| Compound | Space group | Functional | Result |
|---|---|---|---|
| BaTe₂O₆ | Cmcm | r²SCAN | first-neighbor distance r(Te–O) 1.83 Å; first-neighbor distance r(Ba–O) 2.88 Å |
| Mg₆FeGa₂ | P6̄2m | r²SCAN | first-neighbor distance r(Mg–Fe) 2.75 Å; first-neighbor distance r(Mg–Ga) 2.87 Å |
| CsGaO₂ | Cmce | r²SCAN | first-neighbor distance r(Ga–O) 1.83 Å; first-neighbor distance r(Cs–O) 3.01 Å |
| LaYMg₆ | R3̄m | r²SCAN | nearest-neighbour Mg–Mg distance 3.14 Å; first-neighbor distance r(Y–Mg) 3.15 Å; first-neighbor distance r(La–Mg) 3.23 Å |
| BaZnO2 | R-3m | r²SCAN | first-neighbor distance r(Zn–O) 1.74 Å; first-neighbor distance r(Ba–O) 2.70 Å |
| CsPuP2S7 | P21/c | r²SCAN+rVV10 | first-neighbor distance r(P–S) 2.01 Å; first-neighbor distance r(Pu–S) 2.87 Å; first-neighbor distance r(Cs–S) 3.46 Å |
| ZrIr4Zn2Ga | P4/mmm | r²SCAN | first-neighbor distance r(Ir–Ga) 2.61 Å; first-neighbor distance r(Ir–Zn) 2.61 Å; first-neighbor distance r(Zr–Ir) 2.73 Å |
| Cs2CeAcS4 | P2/m | r²SCAN+rVV10 | first-neighbor distance r(Ce–S) 2.90 Å; first-neighbor distance r(Ac–S) 2.99 Å; first-neighbor distance r(Cs–S) 3.50 Å |
| BaPtIn | C2/m | r²SCAN | first-neighbor distance r(Pt–In) 2.70 Å; first-neighbor distance r(Ba–Pt) 3.07 Å |
| Ce₅Am₃N₈ | R3̄m | r²SCAN | first-neighbor distance r(Ce–N) 2.49 Å; first-neighbor distance r(Am–N) 2.55 Å |
| La₆Au₂PN | P2₁/c | r²SCAN+rVV10 | first-neighbor distance r(La–N) 2.55 Å; first-neighbor distance r(La–P) 2.89 Å; first-neighbor distance r(La–Au) 3.07 Å |
| DB-TTF | P2/c | r²SCAN+rVV10 | first-neighbor distance r(C–H) 1.08 Å; nearest-neighbour C–C distance 1.35 Å; first-neighbor distance r(C–S) 1.75 Å |
| NiPdAl₂ | P4/mmm | r²SCAN | first-neighbor distance r(Ni–Al) 2.50 Å; first-neighbor distance r(Pd–Al) 2.64 Å |
| La₂Pt₄Ga₃Si | P4̄m2 | r²SCAN | first-neighbor distance r(Pt–Ga) 2.50 Å; first-neighbor distance r(Pt–Si) 2.50 Å; first-neighbor distance r(La–Ga) 3.29 Å |
| Gd₂SiO₄(CO₃) | P1̄ | r²SCAN | first-neighbor distance r(C–O) 1.28 Å; first-neighbor distance r(Si–O) 1.61 Å; first-neighbor distance r(Gd–O) 2.29 Å |
| Pd₅PtAg₆ | Immm | r²SCAN | first-neighbor distance r(Pd–Pt) 2.78 Å; nearest-neighbour Ag–Ag distance 2.80 Å; nearest-neighbour Pd–Pd distance 2.81 Å |
| BaYMn₂S₅ | P4/mmm | r²SCAN | first-neighbor distance r(Mn–S) 2.35 Å; first-neighbor distance r(Y–S) 2.89 Å; first-neighbor distance r(Ba–S) 3.31 Å |
| YPdAg₂ | Cmcm | r²SCAN | first-neighbor distance r(Pd–Ag) 2.74 Å; first-neighbor distance r(Y–Pd) 2.86 Å |
| CuCd3Br8 | C2/m | r²SCAN+rVV10 | first-neighbor distance r(Cu–Br) 2.47 Å; first-neighbor distance r(Cd–Br) 2.70 Å |
| Zr₅Fe₄Ir | P4/mmm | r²SCAN | first-neighbor distance r(Zr–Fe) 2.74 Å; first-neighbor distance r(Zr–Ir) 2.85 Å |
| Ca₆GaSn₂ | P6̄2m | r²SCAN | first-neighbor distance r(Ca–Ga) 3.11 Å; first-neighbor distance r(Ca–Sn) 3.24 Å |
| Ba₃Pd₄Zn₇ | C2/m | r²SCAN | first-neighbor distance r(Pd–Zn) 2.55 Å; nearest-neighbour Zn–Zn distance 2.58 Å; first-neighbor distance r(Ba–Pd) 3.14 Å; first-neighbor distance r(Ba–Zn) 3.23 Å |
| CaLa₄N₄ | I4/m | r²SCAN | first-neighbor distance r(La–N) 2.42 Å; first-neighbor distance r(Ca–N) 2.59 Å |
| SrTl2 | P63/mmc | r²SCAN | nearest-neighbour Tl–Tl distance 3.07 Å; first-neighbor distance r(Sr–Tl) 3.40 Å |
| AlVMoO₆ | P4₂nm | r²SCAN+U | first-neighbor distance r(Al–O) 1.87 Å; first-neighbor distance r(V–O) 1.89 Å; first-neighbor distance r(Mo–O) 1.91 Å |
| Zr3Cu | Imm2 | r²SCAN | first-neighbor distance r(Zr–Cu) 2.74 Å |
| Sr₂CaGa₂ | R3̄m | r²SCAN | nearest-neighbour Ga–Ga distance 2.51 Å; first-neighbor distance r(Sr–Ga) 3.20 Å; first-neighbor distance r(Ca–Ga) 3.58 Å |
| NbVMoRu | F4̄3m | r²SCAN | first-neighbor distance r(Nb–Mo) 2.69 Å; first-neighbor distance r(Nb–Ru) 2.69 Å; first-neighbor distance r(V–Mo) 2.69 Å |
| MgV₂O₂F₆ | P1 | r²SCAN+U | first-neighbor distance r(V–O) 1.64 Å; first-neighbor distance r(V–F) 1.89 Å; first-neighbor distance r(Mg–F) 1.90 Å |
| CuBrCl | Cm | r²SCAN+U+rVV10 | first-neighbor distance r(Cu–Cl) 2.29 Å; first-neighbor distance r(Cu–Br) 2.41 Å |
| Hf₂CuAl₃ | Cm | r²SCAN | first-neighbor distance r(Cu–Al) 2.43 Å; nearest-neighbour Al–Al distance 2.55 Å; first-neighbor distance r(Hf–Al) 2.86 Å |
| VRuIrPt | Pmmm | r²SCAN | first-neighbor distance r(Ir–Pt) 2.68 Å; first-neighbor distance r(V–Ru) 2.68 Å |